First-principles data

[r²SCAN] Hf5Sb (C2/m): interband ε2 at 3 eV = 16, interband ε2 at 5 eV = 9.5
[r²SCAN] AgBiO3 (C2/m): interband ε2 at 0.5 eV = 4.7, interband ε2 at 0.75 eV = 4.5, interband ε2 at 1 eV = 3.7, interband ε2 at 1.25 eV = 3.5, interband ε2 at 1.5 eV = 3.6, interband ε2 at 2 eV = 4.2
[r²SCAN] Gd3N2S (P-3m1): interband ε2 at 0.5 eV = 0.87, interband ε2 at 0.75 eV = 13, interband ε2 at 1 eV = 9.1, interband ε2 at 1.25 eV = 8.4, interband ε2 at 1.5 eV = 5.0, interband ε2 at 2 eV = 1.9
[r²SCAN] Ta2CrFe (Cmcm): interband ε2 at 0.5 eV = 91, interband ε2 at 0.75 eV = 64, interband ε2 at 1 eV = 49, interband ε2 at 1.25 eV = 42, interband ε2 at 1.5 eV = 35, interband ε2 at 2 eV = 32
[r²SCAN] HfTiMnFe (F-43m): interband ε2 at 0.5 eV = 30, interband ε2 at 0.75 eV = 22, interband ε2 at 1 eV = 23, interband ε2 at 1.25 eV = 15, interband ε2 at 1.5 eV = 12, interband ε2 at 2 eV = 13
[r²SCAN] VMoGaC (P-6m2): interband ε2 at 3 eV = 17, interband ε2 at 5 eV = 12
[r²SCAN] V4Mn2Fe3 (P-3m1): interband ε2 at 0.5 eV = 71, interband ε2 at 0.75 eV = 57, interband ε2 at 1 eV = 47, interband ε2 at 1.25 eV = 34, interband ε2 at 1.5 eV = 27, interband ε2 at 2 eV = 21
[r²SCAN] La2YHfN4 (P2/m): interband ε2 at 0.5 eV = 1.4, interband ε2 at 0.75 eV = 2.9, interband ε2 at 1 eV = 0.69, interband ε2 at 1.25 eV = 0.31, interband ε2 at 1.5 eV = 0.27, interband ε2 at 2 eV = 1.9
[r²SCAN] Sc2FeCuC (P4/mmm): interband ε2 at 3 eV = 9.6, interband ε2 at 5 eV = 7.2
[r²SCAN] Ba2PdAg2 (C2/m): interband ε2 at 0.5 eV = 32, interband ε2 at 0.75 eV = 28, interband ε2 at 1 eV = 19, interband ε2 at 1.25 eV = 15, interband ε2 at 1.5 eV = 13, interband ε2 at 2 eV = 11
[r²SCAN] ScHf4Al (C2/m): interband ε2 at 0.5 eV = 100, interband ε2 at 0.75 eV = 63, interband ε2 at 1 eV = 43, interband ε2 at 1.25 eV = 33, interband ε2 at 1.5 eV = 28, interband ε2 at 2 eV = 20
[r2SCAN+rVV10] Ba2PtSi (R3m): interband ε2 at 3 eV = 3.5, interband ε2 at 5 eV = 4.8
[r²SCAN] CoPtCu (P4/nmm): interband ε2 at 3 eV = 11, interband ε2 at 5 eV = 5.1
[r²SCAN] Sr2IrPtSn4 (Amm2): interband ε2 at 3 eV = 13, interband ε2 at 5 eV = 7.6
[r²SCAN] Sc4Rh2In5 (P2/m): interband ε2 at 0.5 eV = 124, interband ε2 at 0.75 eV = 52, interband ε2 at 1 eV = 31, interband ε2 at 1.25 eV = 24, interband ε2 at 1.5 eV = 23, interband ε2 at 2 eV = 15
[r²SCAN] BaSr2CaNi (P4/mmm): interband ε2 at 0.5 eV = 36, interband ε2 at 0.75 eV = 27, interband ε2 at 1 eV = 20, interband ε2 at 1.25 eV = 20, interband ε2 at 1.5 eV = 15, interband ε2 at 2 eV = 9.1